Simulation summary

When an isolated pair of neutral Kr and Hf atoms (lowest electronic state found, relative to the separate atoms) is calculated with scalar-relativistic PBE0 (remark: not checked against measurements), the interaction energy ΔE_int at 0.8 Å is 537.0 eV, the interaction energy ΔE_int at 0.9 Å is 335.5 eV and the interaction energy ΔE_int at 1 Å is 215.3 eV.
When a C atom (in C14H17Ru; bonded to H, 2 C and Ru; one of 7 alike) of the adsorbed product of the step Ru(EtCp)2 → C14H17Ru* + H* (Ru(EtCp)2 dissociates at a C-H bond of an ethyl's CH3) on bare Ir(111) surface (coverage 0.98 per nm²) is calculated with r²SCAN on r²SCAN+rVV10 geometries (remark: the product may have lower forms; a charge-transfer final state, so the main line may lie higher), the QTAIM charge of C in the presence of the core hole, including the hole's charge is -1.21 e and the adsorbate Bader electron gain in the core-hole state (overstates charge transfer) is 0.59.
When cyclo[C(CH2CH3)(O)CHCCHCHCH](ads) → CH3CH2C(O)CHCCHCHCH(ads) on Ru(0001) is calculated with RPBE//rev-vdW-DF2 (remark: not checked against measurements), the reaction energy E_rxn, non-interacting separate adsorbates is -0.54 eV.
We ran r²SCAN+rVV10 on a vdW heterojunction of 1L MgCl2 on 1L H-MoTe2 with antiparallel AbA-BaC stacking order (sites lettered from the bottom, anions in capitals, strained to a common lattice) (remark: not checked against measurements) and found that its VBM at K relative to the vacuum level above is -4.958 eV, its wavefunction weight on layer 1 from the bottom at the valence band edge Ev is 100 %, its wavefunction weight on layer 2 from the bottom at the valence band edge Ev is 0.00 %, its E_CBM(K) − E_vac (top side) is -3.831 eV, its layer 1 character of the conduction-band minimum (bottom layer = 1) is 100 % and its layer 2 character of the conduction-band minimum (bottom layer = 1) is 0.00 %.
When ZrO2 (Pca2₁) doped with Ce at 12.5% of the cation sublattice ((001) film at 0% biaxial strain, one quasi-random Zr28Ce4O64 cell, single domain, axis 1 the long one and 3 along the polarization as counted from fluorite) is calculated with r²SCAN+rVV10 (remark: not checked against measurements), the elastic stiffness coefficient c44 (Voigt notation) is 81 GPa, the elastic stiffness coefficient c55 (Voigt notation) is 78 GPa and the elastic stiffness coefficient c66 (Voigt notation) is 111 GPa.
We ran HSE06 hybrid DFT on N vacancy close to the Si(001)/Si4O5N2 interface (1.9 Å into the amorphous Si4O5N2 from interface 2, at a site bonded to 3 Si) (remark: one site in one model; shallow levels aren't counted; the defect moves or rebonds away from this site) and found that its charge state stable for all Fermi levels in the Si band gap is 1 e.
We ran RPBE//r²SCAN+rVV10 on the reaction Ti(NMe2)4 → Ti(NMe2)3* + NMe2* (Ti(NMe2)4 = tetrakis(dimethylamido)titanium) on pristine Cu(111) (0.88 nm² cell) (remark: r2SCAN+rVV10 missed its lab check on barriers; crowded by its periodic images) and found that its activation barrier from the adsorbed state is 0.81 eV and its apparent activation energy relative to the separated reactants is 2.59 eV.
When AsH3 adsorbate on the clean (110) face of rutile-structured TiO2 (coverage 0.87 per nm², intact) is calculated with RPBE-D3//r²SCAN+rVV10 (remark: not checked against measurements; depends on the slab's thickness), the E_ads (negative for stable adsorption) is -0.63 eV.
We ran r2SCAN meta-GGA on an O atom (bonded to 1 In, 1 Ga and 1 Zn; to 1 In, 1 Ga and 2 Zn without the defect; 3.45 Å from the defect) at an O vacancy (charge 0; the missing O was bonded to 1 In, 1 Ga and 1 Zn; nearest metals Zn at 1.3 Å, Ga at 2.0 Å, In at 2.4 Å, Ga at 3.2 Å and Ga at 3.5 Å) in a-InGaZnO4 (cooling rate 270 K/ps) (remark: such values missed their lab check; a learned potential made the glass) and found that its nuclear quadrupole coupling constant C_Q of ¹⁷O is -3.93 MHz and its electric-field-gradient (EFG) asymmetry η is 0.89.
We ran HSE06 hybrid DFT on a substitutional fluorine impurity (F_O) in an amorphous oxide of Ga and Zn in the atomic ratio 5:1 (at an O site originally bonded to Ga at 1.85 Å, Ga at 1.85 Å, Ga at 1.89 Å, Fermi level at the conduction band minimum, against ½F2 and ½O2) (remark: a learned potential made the glass; not checked against measurements; one site in one model; the ion has left its site, so it's more like an interstitial near a neutral vacancy) and found that its energy of formation for charge state -1 is 0.28 eV.
When the Rh(acac)(CO)2/O2 thermal ALD process for Rh on Rh(111) (doses: 10 Pa for 2 s then 100 Pa for 10 s, with 5 s purges, acac: acetylacetonate) is calculated with a mean-field microkinetic model on rev-vdW-DF2 (worse than guessing on published processes) (remark: this model missed its lab check; depends on steps whose barriers are unknown; the model has no sink for the precursor's carbon, so any that stays limits growth; unlimited, CVD-like growth from an endless supply of gas, with solid C favoured), the net areal density of Rh atoms added per cycle at 300 °C is 6.7 atoms/nm² and the net areal density of Rh atoms added per cycle at 400 °C is 52 atoms/nm².
When a polar o-phase (Pca21) HfO2 (100) film with 8 layers of metal ions and vacuum on both sides (polar axis c, with 2 H2O taken up on each face per 25 Å² cell) is calculated with r²SCAN+rVV10 (remark: not checked against measurements; sensitive to the arrangement of H; the k-mesh can miss a band edge), the IP (average of both sides) is 6.31 eV, the depth of the conduction band minimum below the vacuum level, averaged over both faces is 1.27 eV and the theoretical band gap (counting any surface states) is 5.05 eV.